Computed values

We ran DFT (PBEsol) on Na₃Mn₂SbO₆ [#12] (remark: doubtful: the result may have an error that comes from the set-up or the analysis) and found that its calculated widest DOS gap near the Fermi level EF is 0.308 eV.
When Zr_Nb in NbAs₂ [#12] (1-in-16 replacement) is calculated with optB88-vdW (remark: doubtful: it includes the strain energy of another functional's geometry), the ΔE_sub is -0.6 eV.
We ran DFT (r2SCAN) on Ir8SeO15 [R3] and found that its electronic density of states near the Fermi level (within about 0.4 eV) is 0.564 states/eV per atom.
We ran r²SCAN+D3(BJ) on K₂HOCl(010) surface [#11] (8.3 Å thin film) and found that its electron affinity (EA) is 0.8 eV.